Calculated properties

When HfTiInC in P63mc is calculated with r2SCAN meta-GGA, the ⟨q_Bader⟩(Hf) is 1.57 e, the ⟨q_Bader⟩(Ti) is 1.50 e, the ⟨q_Bader⟩(In) is -0.86 e and the ⟨q_Bader⟩(C) is -2.21 e.